First-principles data

ordered Ti5Ge1.5Si1.5 (Amm2, orthorhombic), Ga dopant on a Si site (site 2 of 2), on 1 of 6 sublattice sites
functional: HSE06
remark: doubtful: it includes the strain energy of another functional's geometry
substitution energy E_sub: 0.9 eV

BaScAgS2Se (Cmcm, orthorhombic), (1 1 0) face, 11.5 Å thick film
functional: HSE06
VBM depth below vacuum: 5.1 eV